Relaxed structures from a DFT study of Mg substituting for Al at the Σ11 (113)[1-10] symmetric tilt grain boundary in L12 Al3Sc

They can include metastable forms and reference structures, such as a clean host or a free molecule. Learned potentials proposed many of the starting structures, and made any amorphous part.

A periodic cell (Al131MgSc44), relaxed in r2SCAN with the first 24 atoms held:
176
Lattice="11.5587 0 0 -2.8897 9.5839 0 0 0 27.6791" pbc="T T T"
Al 4.335 4.705 0
Al 10.114 4.705 0
Sc 1.445 4.833 0
Sc 7.224 4.833 0
Al 0.033 9.565 0
Al 2.856 9.565 0
Al 5.812 9.565 0
Al 8.636 9.565 0
Al -0.01 2.573 1.354
Al 2.9 2.573 1.354
Al 5.769 2.573 1.354
Al 8.679 2.573 1.354
Al 1.445 7.404 1.386
Al 7.224 7.404 1.386
Sc -1.445 7.397 1.471
Sc 4.335 7.397 1.471
Sc -1.445 7.397 26.208
Sc 4.335 7.397 26.208
Al -0.01 2.573 26.325
Al 2.9 2.573 26.325
Al 5.769 2.573 26.325
Al 8.679 2.573 26.325
Al 1.445 7.404 26.293
Al 7.224 7.404 26.293
Sc 4.334 0.411 2.615
Sc 10.114 0.411 2.614
Al 1.445 0.465 2.558
Al 7.224 0.465 2.557
Al 0.008 5.188 2.552
Al 2.883 5.189 2.552
Al 5.787 5.189 2.552
Al 8.662 5.189 2.551
Sc 1.446 3.047 3.834
Al 4.335 3.049 3.808
Sc 7.225 3.047 3.834
Al 10.114 3.048 3.808
Al 5.783 7.843 3.85
Al 0.003 7.843 3.85
Al 2.887 7.843 3.85
Al 8.666 7.844 3.851
Sc -1.444 5.659 5.037
Al 1.445 5.665 5.048
Sc 4.335 5.659 5.038
Al 7.225 5.665 5.047
Al 0.004 0.874 5.067
Al 2.886 0.874 5.068
Al 5.782 0.873 5.064
Al 8.666 0.873 5.064
Al 0 3.492 6.303
Al 2.891 3.493 6.304
Al 5.777 3.492 6.302
Al 8.672 3.491 6.301
Al -1.444 8.273 6.309
Sc 1.446 8.279 6.301
Al 4.335 8.272 6.309
Sc 7.223 8.278 6.302
Sc 1.446 1.308 7.533
Al 4.334 1.313 7.525
Sc 7.224 1.305 7.524
Al 10.114 1.313 7.524
Al 0.001 6.092 7.531
Al 2.89 6.095 7.533
Al 5.775 6.095 7.532
Al 8.672 6.093 7.53
Al 1.445 3.922 8.792
Sc 4.332 3.929 8.796
Al 7.223 3.924 8.78
Sc 10.115 3.926 8.794
Al 0.005 8.709 8.762
Al 2.888 8.712 8.767
Al 5.781 8.714 8.766
Al 8.666 8.71 8.762
Al -0.007 1.732 9.991
Al 2.897 1.733 9.992
Al 5.787 1.744 9.972
Al 8.661 1.745 9.974
Al -1.445 6.527 10.021
Sc 1.444 6.544 10.004
Al 4.334 6.54 10.03
Sc 7.224 6.548 9.999
Sc -1.445 9.13 11.201
Sc 4.336 9.18 11.22
Al -0.004 4.408 11.299
Al 2.896 4.411 11.299
Al 5.792 4.407 11.275
Al 8.654 4.405 11.273
Al 1.439 9.128 11.277
Al 7.23 9.127 11.28
Sc 4.396 2.193 12.363
Al 7.226 2.19 12.429
Sc 10.054 2.194 12.364
Mg 1.446 2.174 12.526
Al -0.009 7.015 12.489
Al 2.904 7.021 12.486
Al 5.769 7.013 12.481
Al 8.674 7.006 12.484
Al 2.867 0.002 13.848
Al 5.821 0.022 13.845
Al 8.629 0.014 13.842
Sc 7.225 4.752 13.834
Al -1.442 4.882 13.832
Al 4.332 4.886 13.828
Al -2.871 9.579 13.847
Sc 1.445 4.821 13.884
Al 7.221 2.178 15.208
Al -0.014 7.029 15.199
Al 2.9 7.03 15.198
Al 5.773 7.017 15.189
Al 8.675 7.014 15.192
Al 1.441 2.213 15.31
Sc 4.314 2.2 15.303
Sc 10.127 2.197 15.303
Al 0 4.412 16.411
Al 2.887 4.416 16.411
Al 5.787 4.397 16.392
Al 8.659 4.397 16.395
Al 1.443 9.132 16.402
Al 7.223 9.124 16.393
Sc -1.448 9.173 16.475
Sc 4.334 9.179 16.46
Al -0.004 1.749 17.704
Al 2.891 1.748 17.704
Al 8.667 1.75 17.686
Al 5.779 1.75 17.686
Al -1.447 6.545 17.658
Sc 1.444 6.55 17.678
Al 4.335 6.545 17.653
Sc 7.223 6.543 17.676
Al 1.444 3.928 18.895
Sc 4.337 3.934 18.886
Al 7.223 3.926 18.889
Sc 10.109 3.933 18.888
Al 0 8.717 18.915
Al 2.886 8.719 18.911
Al 5.781 8.716 18.909
Al 8.665 8.716 18.913
Sc 7.224 1.313 20.144
Al -0.002 6.099 20.15
Al 2.89 6.1 20.149
Al 5.777 6.099 20.146
Al 8.668 6.098 20.148
Sc 1.444 1.312 20.15
Al 4.335 1.32 20.158
Al 10.112 1.319 20.158
Al -0.002 3.496 21.378
Al 2.89 3.497 21.378
Al 5.778 3.496 21.376
Al 8.669 3.496 21.377
Al -1.446 8.276 21.371
Sc 1.444 8.284 21.377
Al 4.333 8.276 21.367
Sc 7.223 8.282 21.375
Al 0.002 0.876 22.614
Al 2.887 0.877 22.614
Al 5.783 0.877 22.613
Al 8.666 0.877 22.612
Sc -1.446 5.661 22.642
Al 1.444 5.669 22.632
Sc 4.334 5.663 22.641
Al 7.224 5.669 22.631
Sc 1.444 3.05 23.845
Sc 7.224 3.05 23.845
Al 0.002 7.846 23.828
Al 2.887 7.846 23.828
Al 5.781 7.846 23.827
Al 8.667 7.845 23.827
Al 4.334 3.05 23.871
Al 10.113 3.05 23.871
Sc 4.335 0.412 25.065
Sc 10.114 0.412 25.064
Al 1.445 0.467 25.124
Al 7.224 0.467 25.123
Al 0.007 5.189 25.127
Al 2.881 5.191 25.127
Al 5.787 5.189 25.126
Al 8.66 5.191 25.127

A periodic cell (Al131MgSc44), relaxed in r2SCAN with the first 24 atoms held:
176
Lattice="11.5587 0 0 -2.8897 9.5839 0 0 0 27.6791" pbc="T T T"
Al 4.335 4.705 0
Al 10.114 4.705 0
Sc 1.445 4.833 0
Sc 7.224 4.833 0
Al 0.033 9.565 0
Al 2.856 9.565 0
Al 5.812 9.565 0
Al 8.636 9.565 0
Al -0.01 2.573 1.354
Al 2.9 2.573 1.354
Al 5.769 2.573 1.354
Al 8.679 2.573 1.354
Al 1.445 7.404 1.386
Al 7.224 7.404 1.386
Sc -1.445 7.397 1.471
Sc 4.335 7.397 1.471
Sc -1.445 7.397 26.208
Sc 4.335 7.397 26.208
Al -0.01 2.573 26.325
Al 2.9 2.573 26.325
Al 5.769 2.573 26.325
Al 8.679 2.573 26.325
Al 1.445 7.404 26.293
Al 7.224 7.404 26.293
Sc 4.331 0.412 2.613
Sc 10.113 0.412 2.613
Al 1.444 0.466 2.557
Al 7.223 0.467 2.555
Al 0.006 5.19 2.551
Al 2.882 5.19 2.552
Al 5.786 5.19 2.553
Al 8.66 5.191 2.552
Sc 1.443 3.05 3.832
Sc 7.221 3.049 3.837
Al 4.332 3.05 3.806
Al 10.112 3.051 3.805
Al 2.884 7.845 3.85
Al 5.781 7.844 3.849
Al 0 7.846 3.851
Al 8.664 7.845 3.851
Sc -1.448 5.663 5.037
Al 1.44 5.67 5.048
Sc 4.332 5.66 5.04
Al 7.222 5.67 5.048
Al 0.001 0.876 5.064
Al 2.882 0.877 5.066
Al 5.778 0.874 5.06
Al 8.669 0.875 5.055
Al -0.007 3.496 6.301
Al 2.881 3.497 6.299
Al 5.774 3.494 6.312
Al 8.671 3.499 6.299
Al -1.45 8.276 6.313
Sc 1.438 8.283 6.302
Al 4.33 8.273 6.306
Sc 7.219 8.285 6.304
Sc 1.435 1.312 7.53
Al 4.323 1.324 7.512
Sc 7.243 1.305 7.495
Al 10.114 1.319 7.523
Al -0.012 6.103 7.535
Al 2.879 6.11 7.529
Al 5.773 6.106 7.532
Al 8.663 6.101 7.534
Al 1.427 3.929 8.786
Al 7.222 3.938 8.774
Sc 10.107 3.935 8.796
Sc 4.301 3.968 8.778
Al -0.005 8.72 8.773
Al 2.893 8.703 8.766
Al 5.773 8.723 8.773
Al 8.663 8.716 8.772
Al -0.008 1.748 9.987
Mg 5.767 1.748 9.996
Al 8.674 1.74 9.983
Al 2.858 1.766 9.995
Al -1.452 6.544 10.03
Sc 1.436 6.544 10.007
Al 4.327 6.543 10.033
Sc 7.217 6.549 10.008
Sc 4.355 9.144 11.25
Sc -1.452 9.177 11.227
Al -0.007 4.403 11.288
Al 2.869 4.4 11.279
Al 5.77 4.407 11.299
Al 8.655 4.403 11.29
Al 1.441 9.123 11.307
Al 7.225 9.123 11.288
Al 1.41 2.19 12.446
Sc 4.278 2.211 12.426
Sc 10.096 2.194 12.375
Al 7.207 2.181 12.482
Al -0.013 7.015 12.489
Al 2.893 7.013 12.497
Al 5.775 7.003 12.498
Al 8.68 7.014 12.491
Al 0.03 0.023 13.845
Al 5.81 0.018 13.846
Sc 1.448 4.756 13.841
Al -1.443 4.886 13.844
Al 2.849 0.016 13.85
Al 8.635 0.017 13.85
Sc 7.23 4.761 13.854
Al 4.338 4.888 13.856
Al 1.461 2.181 15.219
Al 7.233 2.185 15.238
Al -0.003 7.015 15.196
Al 2.903 7.009 15.204
Al 5.772 7.014 15.204
Al 8.681 7.015 15.199
Sc 4.35 2.188 15.331
Sc 10.124 2.195 15.315
Al 0.017 4.397 16.397
Al 2.887 4.397 16.403
Al 5.795 4.399 16.405
Al 8.667 4.4 16.401
Al 1.45 9.118 16.406
Al 7.228 9.123 16.402
Sc -1.442 9.176 16.46
Sc 4.338 9.174 16.467
Al 0.008 1.744 17.696
Al 2.891 1.742 17.699
Al 5.788 1.742 17.703
Al 8.674 1.742 17.698
Al -1.44 6.539 17.654
Sc 1.449 6.538 17.682
Al 4.34 6.538 17.658
Sc 7.229 6.542 17.682
Al 1.45 3.922 18.896
Sc 4.339 3.926 18.888
Al 7.229 3.923 18.896
Sc 10.119 3.928 18.884
Al 0.005 8.711 18.913
Al 2.89 8.712 18.915
Al 5.785 8.712 18.914
Al 8.67 8.713 18.913
Sc 1.449 1.308 20.149
Al 0.002 6.094 20.148
Al 5.782 6.095 20.149
Al 8.674 6.095 20.149
Al 4.339 1.314 20.159
Sc 7.229 1.308 20.15
Al 10.119 1.315 20.157
Al 2.894 6.094 20.15
Al 0.002 3.492 21.378
Al 2.894 3.492 21.379
Al 5.781 3.492 21.379
Al 8.674 3.492 21.378
Al -1.442 8.272 21.369
Sc 1.447 8.278 21.378
Al 4.337 8.272 21.37
Sc 7.227 8.279 21.378
Al 0.006 0.874 22.613
Al 2.89 0.874 22.614
Al 5.785 0.873 22.614
Al 8.669 0.875 22.614
Sc -1.442 5.66 22.641
Al 1.447 5.665 22.632
Sc 4.337 5.659 22.642
Al 7.227 5.665 22.632
Sc 1.446 3.047 23.846
Sc 7.226 3.047 23.846
Al 0.004 7.844 23.828
Al 2.889 7.843 23.828
Al 5.783 7.844 23.828
Al 8.669 7.843 23.828
Al 4.336 3.048 23.871
Al 10.115 3.049 23.872
Sc 4.336 0.411 25.064
Sc 10.115 0.411 25.065
Al 1.446 0.466 25.124
Al 7.225 0.466 25.124
Al 0.009 5.188 25.127
Al 2.882 5.19 25.127
Al 5.788 5.188 25.127
Al 8.661 5.19 25.127

A slab (Al131MgSc44), relaxed in r2SCAN with the first 24 atoms held:
176
Lattice="11.5587 0 0 -2.8897 9.5839 0 0 0 39.16" pbc="T T F"
Sc -1.445 7.403 18.724
Sc 4.334 7.403 18.724
Al -0.007 2.579 18.839
Al 2.896 2.579 18.839
Al 5.773 2.579 18.839
Al 8.675 2.579 18.839
Al 1.444 7.412 18.81
Al 7.224 7.412 18.81
Al 4.334 4.71 20.189
Al 10.114 4.71 20.189
Sc 1.444 4.84 20.193
Sc 7.224 4.84 20.193
Al 0.034 9.574 20.193
Al 2.855 9.574 20.193
Al 5.814 9.574 20.193
Al 8.635 9.574 20.193
Al -0.008 2.581 21.546
Al 2.897 2.581 21.546
Al 5.772 2.581 21.546
Al 8.677 2.581 21.546
Al 1.444 7.412 21.581
Al 7.224 7.412 21.581
Sc -1.445 7.401 21.663
Sc 4.334 7.401 21.663
Mg 8.621 9.448 6.28
Al 8.632 0.02 6.523
Sc 1.438 4.737 6.492
Sc 7.215 4.726 6.496
Al -1.445 4.95 6.54
Al 4.33 4.993 6.548
Al 0.161 9.548 6.58
Al 2.873 9.579 6.568
Al 1.456 2.14 7.611
Al 7.224 2.136 7.642
Al -0.003 6.988 7.59
Al 2.861 6.999 7.625
Al 5.802 7.01 7.608
Sc 10.105 2.232 7.666
Sc 4.353 2.259 7.677
Al 8.655 6.912 7.696
Al -0.011 4.364 8.933
Al 2.883 4.368 8.933
Al 5.769 4.382 8.94
Al 8.673 4.364 8.941
Al 7.218 9.139 8.933
Sc -1.441 9.13 8.952
Sc 4.336 9.125 9.009
Al 1.46 9.152 8.977
Al 0.012 1.749 10.137
Al -1.444 6.519 10.138
Al 4.331 6.517 10.134
Al 2.882 1.756 10.151
Al 5.789 1.761 10.164
Al 8.664 1.751 10.164
Sc 1.44 6.524 10.212
Sc 7.22 6.524 10.223
Al 1.444 3.924 11.426
Sc 4.333 3.93 11.42
Al 7.227 3.928 11.436
Sc 10.118 3.921 11.42
Al -0.007 8.709 11.416
Al 2.897 8.707 11.431
Al 5.784 8.714 11.427
Al 8.673 8.712 11.415
Sc 1.445 1.316 12.642
Al 4.334 1.316 12.646
Al 10.116 1.312 12.645
Sc 7.224 1.32 12.651
Al -0.004 6.096 12.665
Al 2.894 6.097 12.665
Al 5.774 6.1 12.668
Al 8.676 6.098 12.664
Al -0.002 3.491 13.893
Al 2.891 3.491 13.893
Al 5.776 3.493 13.897
Al 8.673 3.493 13.896
Al -1.445 8.281 13.887
Sc 1.444 8.287 13.88
Al 4.336 8.284 13.897
Sc 7.226 8.288 13.885
Al 0.003 0.883 15.12
Al 2.887 0.882 15.119
Al 5.78 0.883 15.122
Al 8.667 0.883 15.121
Al 1.446 5.669 15.141
Al 7.225 5.67 15.143
Sc -1.444 5.664 15.161
Sc 4.334 5.663 15.163
Al 0.003 7.85 16.341
Al 2.886 7.85 16.342
Al 5.782 7.85 16.343
Al 8.667 7.85 16.341
Sc 1.445 3.052 16.358
Al 4.335 3.052 16.386
Sc 7.224 3.052 16.36
Al 10.114 3.052 16.385
Sc 4.333 0.418 17.576
Sc 10.113 0.418 17.576
Al 1.444 0.47 17.633
Al 7.224 0.47 17.634
Al 0.01 5.196 17.64
Al 2.88 5.196 17.641
Al 5.789 5.196 17.64
Al 8.659 5.197 17.641
Al 0.009 5.197 22.746
Al 2.879 5.197 22.745
Al 5.789 5.197 22.746
Al 8.659 5.197 22.745
Sc 4.334 0.419 22.807
Sc 10.114 0.419 22.807
Al 1.445 0.469 22.754
Al 7.224 0.469 22.754
Sc 1.445 3.051 24.02
Al 4.335 3.053 24.007
Sc 7.224 3.051 24.02
Al 10.114 3.053 24.007
Al 8.667 7.854 24.05
Al 0.001 7.854 24.05
Al 2.888 7.854 24.05
Al 5.78 7.854 24.05
Sc -1.445 5.667 25.232
Al 1.445 5.673 25.229
Sc 4.334 5.667 25.232
Al 7.224 5.673 25.229
Al 0.004 0.879 25.263
Al 2.886 0.879 25.263
Al 5.783 0.879 25.263
Al 8.665 0.879 25.264
Al 0.005 3.493 26.49
Al 2.885 3.493 26.49
Al 5.784 3.493 26.49
Al 8.664 3.493 26.49
Al -1.445 8.278 26.523
Sc 1.445 8.29 26.511
Al 4.335 8.278 26.523
Sc 7.224 8.29 26.511
Sc 1.445 1.317 27.739
Al 4.334 1.319 27.719
Sc 7.224 1.317 27.739
Al 10.114 1.319 27.719
Al 0.007 6.088 27.718
Al 2.883 6.088 27.717
Al 5.786 6.088 27.718
Al 8.662 6.088 27.717
Sc 4.334 3.907 28.937
Sc 10.113 3.907 28.937
Al 1.444 3.902 29.03
Al 7.224 3.901 29.03
Al 0.012 8.729 29.002
Al 2.877 8.729 29.004
Al 5.791 8.729 29.003
Al 8.656 8.729 29.004
Al -0.001 1.753 30.218
Al 2.889 1.752 30.219
Al 5.779 1.753 30.218
Al 8.668 1.752 30.219
Al -1.445 6.54 30.157
Sc 1.445 6.509 30.168
Al 4.334 6.54 30.157
Sc 7.224 6.509 30.168
Al -0.025 4.38 31.532
Al 2.914 4.38 31.531
Al 5.754 4.38 31.531
Al 8.693 4.38 31.531
Sc -1.445 9.215 31.492
Sc 4.334 9.215 31.492
Al 1.444 9.074 31.6
Al 7.224 9.074 31.6
Al 1.445 2.369 32.603
Al 7.224 2.369 32.603
Al -0.083 6.943 32.563
Al 2.972 6.942 32.561
Al 5.696 6.943 32.563
Al 8.752 6.942 32.561
Sc 4.334 2.116 32.659
Sc 10.113 2.116 32.659

A slab (Al131MgSc44), relaxed in r2SCAN with the first 24 atoms held:
176
Lattice="11.5587 0 0 -2.8897 9.5839 0 0 0 39.16" pbc="T T F"
Sc -1.445 7.403 18.724
Sc 4.334 7.403 18.724
Al -0.007 2.579 18.839
Al 2.896 2.579 18.839
Al 5.773 2.579 18.839
Al 8.675 2.579 18.839
Al 1.444 7.412 18.81
Al 7.224 7.412 18.81
Al 4.334 4.71 20.189
Al 10.114 4.71 20.189
Sc 1.444 4.84 20.193
Sc 7.224 4.84 20.193
Al 0.034 9.574 20.193
Al 2.855 9.574 20.193
Al 5.814 9.574 20.193
Al 8.635 9.574 20.193
Al -0.008 2.581 21.546
Al 2.897 2.581 21.546
Al 5.772 2.581 21.546
Al 8.677 2.581 21.546
Al 1.444 7.412 21.581
Al 7.224 7.412 21.581
Sc -1.445 7.401 21.663
Sc 4.334 7.401 21.663
Sc 1.445 4.728 6.496
Sc 7.224 4.728 6.496
Al -1.444 4.983 6.549
Al 4.335 4.983 6.549
Al 0.081 9.555 6.59
Al 2.808 9.556 6.589
Al 5.86 9.555 6.59
Al 8.588 9.556 6.589
Al 1.444 2.104 7.559
Al 7.224 2.104 7.559
Al 0.025 6.991 7.623
Al 2.864 6.991 7.622
Al 5.804 6.991 7.623
Al 8.644 6.991 7.622
Sc 4.334 2.244 7.658
Sc 10.114 2.244 7.658
Al -0.001 4.364 8.935
Al 2.89 4.364 8.937
Al 5.778 4.363 8.935
Al 8.669 4.364 8.937
Sc -1.445 9.121 8.987
Sc 4.334 9.121 8.987
Al 1.445 9.154 8.991
Al 7.224 9.154 8.991
Al 2.877 1.758 10.149
Al 8.657 1.758 10.149
Al -1.445 6.512 10.122
Al 4.334 6.512 10.122
Al 0.012 1.758 10.15
Al 5.791 1.758 10.15
Sc 1.444 6.519 10.216
Sc 7.224 6.519 10.216
Al 1.445 3.927 11.432
Sc 4.334 3.928 11.419
Al 7.224 3.927 11.432
Sc 10.114 3.928 11.419
Al -0.006 8.705 11.428
Al 2.896 8.705 11.428
Al 5.774 8.705 11.428
Al 8.675 8.705 11.428
Sc 1.444 1.318 12.644
Al 4.334 1.312 12.64
Sc 7.224 1.318 12.644
Al 10.114 1.312 12.64
Al -0.006 6.098 12.665
Al 2.896 6.098 12.665
Al 5.773 6.098 12.665
Al 8.675 6.098 12.665
Al -0.004 3.491 13.894
Al 2.893 3.491 13.893
Al 5.775 3.491 13.894
Al 8.673 3.491 13.894
Al -1.445 8.283 13.895
Sc 1.444 8.287 13.885
Al 4.334 8.283 13.895
Sc 7.224 8.287 13.885
Al 0.001 0.882 15.119
Al 2.887 0.882 15.119
Al 5.781 0.883 15.119
Al 8.666 0.882 15.119
Al 1.445 5.669 15.14
Al 7.224 5.669 15.141
Sc -1.445 5.662 15.162
Sc 4.334 5.662 15.162
Al 0.002 7.85 16.342
Al 2.886 7.85 16.342
Al 5.781 7.85 16.342
Al 8.666 7.85 16.342
Sc 1.445 3.052 16.357
Al 4.334 3.052 16.385
Sc 7.224 3.052 16.358
Al 10.114 3.051 16.385
Sc 4.334 0.418 17.575
Sc 10.113 0.418 17.576
Al 1.444 0.47 17.634
Al 7.224 0.47 17.633
Al 0.009 5.196 17.64
Al 2.88 5.196 17.641
Al 5.789 5.196 17.64
Al 8.659 5.196 17.641
Al 0.009 5.196 22.746
Al 2.88 5.198 22.747
Al 5.788 5.197 22.746
Al 8.658 5.197 22.745
Sc 4.334 0.42 22.808
Sc 10.114 0.419 22.805
Al 1.445 0.47 22.754
Al 7.224 0.47 22.754
Sc 1.445 3.052 24.021
Al 4.334 3.053 24.009
Sc 7.222 3.051 24.02
Al 10.113 3.052 24.006
Al 5.78 7.854 24.049
Al 8.667 7.854 24.048
Al 0.002 7.855 24.051
Al 2.889 7.853 24.051
Sc -1.443 5.666 25.23
Al 1.446 5.672 25.233
Sc 4.335 5.667 25.237
Al 7.225 5.673 25.224
Al 0.004 0.88 25.261
Al 2.886 0.881 25.266
Al 5.782 0.88 25.265
Al 8.664 0.88 25.261
Al 0.006 3.49 26.488
Al 2.884 3.494 26.494
Al 5.779 3.493 26.496
Al 8.661 3.492 26.489
Al -1.441 8.279 26.518
Sc 1.446 8.291 26.511
Al 4.333 8.281 26.519
Sc 7.225 8.287 26.506
Sc 1.447 1.319 27.745
Al 4.332 1.322 27.727
Sc 7.218 1.321 27.741
Al 10.112 1.318 27.71
Al 0.011 6.088 27.721
Al 2.885 6.089 27.727
Al 5.789 6.086 27.722
Al 8.669 6.086 27.707
Sc 10.118 3.901 28.928
Al 1.443 3.902 29.033
Sc 4.329 3.917 28.953
Al 7.226 3.904 29.043
Al 0.011 8.722 29.003
Al 2.869 8.731 29.002
Al 5.786 8.735 28.98
Al 8.67 8.73 28.981
Al -1.447 6.527 30.149
Sc 7.245 6.536 30.135
Al -0.007 1.75 30.221
Al 2.888 1.75 30.237
Al 5.763 1.764 30.246
Al 8.663 1.758 30.213
Sc 1.444 6.5 30.187
Al 4.36 6.565 30.157
Al -0.032 4.354 31.544
Al 8.714 4.352 31.507
Al 7.225 9.116 31.495
Sc -1.452 9.195 31.487
Sc 4.321 9.223 31.453
Al 2.847 4.327 31.567
Al 1.438 9.026 31.6
Mg 5.739 4.471 31.781
Al 3.059 6.89 32.546
Al 1.398 2.319 32.621
Al 7.215 2.288 32.623
Al -0.135 6.908 32.556
Al 8.686 6.923 32.557
Al 5.774 7.161 32.618
Sc 4.274 1.999 32.722
Sc 10.089 2.089 32.674

A slab (Al131MgSc44), relaxed in r2SCAN with the first 24 atoms held:
176
Lattice="11.5587 0 0 -2.8897 9.5839 0 0 0 39.16" pbc="T T F"
Sc -1.445 7.403 18.724
Sc 4.334 7.403 18.724
Al -0.007 2.579 18.839
Al 2.896 2.579 18.839
Al 5.773 2.579 18.839
Al 8.675 2.579 18.839
Al 1.444 7.412 18.81
Al 7.224 7.412 18.81
Al 4.334 4.71 20.189
Al 10.114 4.71 20.189
Sc 1.444 4.84 20.193
Sc 7.224 4.84 20.193
Al 0.034 9.574 20.193
Al 2.855 9.574 20.193
Al 5.814 9.574 20.193
Al 8.635 9.574 20.193
Al -0.008 2.581 21.546
Al 2.897 2.581 21.546
Al 5.772 2.581 21.546
Al 8.677 2.581 21.546
Al 1.444 7.412 21.581
Al 7.224 7.412 21.581
Sc -1.445 7.401 21.663
Sc 4.334 7.401 21.663
Mg 4.336 4.994 6.296
Sc 1.338 4.748 6.496
Sc 7.33 4.747 6.497
Al -1.445 5.014 6.583
Al 0.069 9.56 6.587
Al 2.802 9.564 6.58
Al 5.868 9.579 6.58
Al 8.6 9.577 6.585
Al 1.453 2.13 7.574
Al 7.217 2.116 7.558
Al 2.805 7.002 7.597
Al 5.866 7.009 7.592
Sc 4.331 2.2 7.707
Sc 10.118 2.263 7.658
Al -0.003 7.013 7.661
Al 8.671 7.019 7.654
Al 2.876 4.361 8.9
Al 5.794 4.356 8.897
Al -0.009 4.371 8.958
Al 8.676 4.367 8.958
Al 1.443 9.14 8.991
Sc 4.334 9.111 8.963
Sc -1.443 9.15 9.001
Al 7.227 9.158 8.981
Al 8.657 1.751 10.148
Al -1.445 6.525 10.136
Al 4.335 6.507 10.1
Al 5.798 1.75 10.153
Al 0.007 1.764 10.159
Al 2.875 1.761 10.162
Sc 1.449 6.518 10.219
Sc 7.219 6.519 10.213
Al 1.447 3.927 11.43
Sc 4.337 3.93 11.399
Al 7.222 3.924 11.425
Sc 10.112 3.925 11.428
Al -0.002 8.706 11.432
Al 2.902 8.702 11.424
Al 5.771 8.703 11.421
Al 8.67 8.707 11.428
Sc 1.443 1.316 12.646
Al 4.337 1.315 12.641
Sc 7.226 1.315 12.646
Al 10.112 1.312 12.643
Al -0.003 6.096 12.667
Al 2.899 6.096 12.663
Al 5.772 6.096 12.662
Al 8.67 6.096 12.666
Al -0.003 3.489 13.895
Al 2.896 3.491 13.889
Al 5.774 3.491 13.888
Al 8.67 3.489 13.894
Al -1.445 8.282 13.897
Sc 1.447 8.285 13.885
Al 4.335 8.281 13.893
Sc 7.222 8.286 13.884
Al 0.001 0.881 15.12
Al 2.888 0.882 15.119
Al 5.781 0.882 15.119
Al 8.666 0.881 15.12
Al 1.446 5.669 15.141
Al 7.223 5.669 15.139
Sc -1.445 5.661 15.161
Sc 4.335 5.663 15.161
Al 0.002 7.849 16.342
Al 2.887 7.849 16.342
Al 5.781 7.849 16.343
Al 8.665 7.848 16.342
Sc 1.445 3.051 16.358
Al 4.335 3.052 16.383
Sc 7.223 3.051 16.357
Al 10.114 3.051 16.387
Sc 4.334 0.418 17.575
Sc 10.113 0.418 17.576
Al 1.444 0.47 17.633
Al 7.224 0.47 17.633
Al 0.01 5.196 17.64
Al 2.881 5.196 17.64
Al 5.788 5.196 17.639
Al 8.659 5.196 17.64
Al 0.009 5.197 22.746
Al 2.879 5.197 22.746
Al 5.789 5.197 22.746
Al 8.659 5.197 22.745
Sc 4.334 0.419 22.807
Sc 10.114 0.419 22.807
Al 1.444 0.469 22.754
Al 7.224 0.47 22.754
Sc 1.445 3.051 24.02
Al 4.335 3.053 24.007
Sc 7.224 3.051 24.02
Al 10.114 3.053 24.007
Al 0.001 7.854 24.051
Al 2.888 7.854 24.05
Al 5.78 7.854 24.05
Al 8.667 7.853 24.05
Sc -1.445 5.667 25.232
Al 1.445 5.673 25.229
Sc 4.334 5.667 25.232
Al 7.224 5.673 25.229
Al 0.004 0.879 25.263
Al 2.886 0.879 25.264
Al 5.783 0.879 25.263
Al 8.665 0.879 25.264
Al 0.005 3.493 26.49
Al 2.885 3.493 26.49
Al 5.784 3.493 26.49
Al 8.664 3.493 26.49
Al -1.445 8.278 26.523
Sc 1.444 8.29 26.511
Al 4.334 8.278 26.523
Sc 7.224 8.29 26.512
Sc 1.445 1.317 27.739
Al 4.334 1.319 27.719
Sc 7.224 1.317 27.739
Al 10.113 1.319 27.719
Al 0.007 6.088 27.718
Al 2.883 6.088 27.718
Al 5.786 6.088 27.718
Al 8.662 6.088 27.718
Sc 4.334 3.907 28.937
Sc 10.113 3.907 28.937
Al 1.444 3.901 29.031
Al 7.223 3.901 29.031
Al 0.012 8.729 29.003
Al 2.877 8.729 29.004
Al 5.791 8.729 29.003
Al 8.656 8.729 29.004
Al -0.001 1.753 30.218
Al 2.889 1.752 30.22
Al 5.778 1.753 30.218
Al 8.668 1.752 30.22
Al -1.445 6.54 30.158
Sc 1.444 6.509 30.168
Al 4.334 6.54 30.158
Sc 7.224 6.509 30.168
Al -0.025 4.379 31.532
Al 2.914 4.38 31.531
Al 5.754 4.379 31.532
Al 8.693 4.38 31.531
Sc -1.446 9.215 31.493
Sc 4.334 9.215 31.493
Al 1.444 9.074 31.6
Al 7.224 9.074 31.601
Al 1.445 2.369 32.603
Al 7.224 2.369 32.603
Al -0.083 6.943 32.563
Al 2.971 6.942 32.561
Al 5.695 6.942 32.564
Al 8.752 6.942 32.562
Sc 4.334 2.116 32.66
Sc 10.113 2.116 32.66
